{"formula": "Ni₂AgSn", "sg": "Ama2", "xc": "SevenNet-l3i5 (machine-learned potential)", "remark": "without LO-TO splitting", "ω_max(Γ) [1/cm]": 210}
{"formula": "HfTi3O8", "sg": "Cm", "case": "-2% biaxial strain in the (001) plane", "xc": "r2SCAN", "energy difference ΔE with respect to the unstrained lattice [meV/atom]": 9.050, "avg. in-plane stress (+ = tension) [GPa]": -5.746}
{"formula": "YPtPO", "sg": "P4/nmm", "xc": "AM05", "heat of formation [eV/atom]": -1.9}
{"formula": "CsKInBi", "sg": "R3m", "case": "P = 2 GPa", "xc": "HSE06", "theoretical band gap E_g [eV]": 0.8}
{"formula": "Fe5Pt4Ni", "sg": "P4/mmm", "case": "+0.75% uniaxial strain along [001]", "xc": "r2SCAN", "N(E) within ~0.2 eV of E_F [states/eV per atom]": 0.650, "near-E_F spin polarization [%]": -57.50, "highest spin moment of any atom [Bohr magnetons]": 3.262, "σ_uniaxial (tensile > 0) [GPa]": 1.560}
{"formula": "ErCr₅Si₃", "sg": "Cmcm", "xc": "PBE", "heat of formation [eV/atom]": -0.3}
{"formula": "Nb₃Ag", "sg": "Pm3̄n", "xc": "PBEsol", "wavenumber of the lowest-lying optical phonon at the Brillouin zone centre (negative if imaginary) [1/cm]": 93.43}
{"formula": "Pb₃SnSe₂Te₂", "sg": "P4/mmm", "case": "+0.75% axial strain in the [110] direction", "xc": "r2SCAN", "strain averaged over the two transverse directions [%]": -0.051}
{"formula": "NaV2S2O", "sg": "P4/mmm", "xc": "PBEsol+DMFT", "maximum PM-phase persistent d-shell moment [Bohr magnetons]": 2.062, "largest unscreened (instantaneous) d-shell local moment [Bohr magnetons]": 2.447}
{"formula": "PbZnSe₂", "sg": "C2/m", "xc": "PET-MAD-S 1.6 (machine-learned potential)", "remark": "without LO-TO splitting", "ω_max(Γ) [1/cm]": 173}
{"formula": "SrPdNiAl5", "sg": "Imm2", "xc": "PET-OMat-S (machine-learned potential)", "heat of formation [eV/atom]": -0.5}
{"formula": "Ag₂HgSiSe₄", "sg": "Pmn2₁", "xc": "PET-OMAD-S (machine-learned potential)", "remark": "without LO-TO splitting", "ω_max(Γ) [1/cm]": 407}
{"formula": "Pb₃MgS₄", "sg": "P4/mmm", "xc": "HSE06", "remark": "doubtful: it includes the strain energy of another functional's geometry", "heat of formation [eV/atom]": -0.7}
{"formula": "Nb₂Se₃", "sg": "P2₁/m", "case": "shear strain of +1.5% between the [001] and [010] directions", "xc": "PET-OMAD-S (machine-learned potential)", "energy difference ΔE with respect to the unstrained lattice [meV/atom]": 0.494, "τ [GPa]": 0.552}
{"formula": "As₄GeS₈", "sg": "F4̄3m", "case": "P = 4.5 GPa", "xc": "rSCAN", "V/N [Å³/atom]": 21}
{"formula": "cubic calcium metasilicate perovskite", "sg": "Pm3̄m", "case": "uniaxial ε_[001] = -4.5%, ε_⊥ = 0", "xc": "WC", "directionally averaged hole effective mass (harmonic mean) [m₀]": 0.857, "energy difference ΔE with respect to the unstrained lattice [meV/atom]": 25.25, "σ_uniaxial (tensile > 0) [GPa]": -21.27}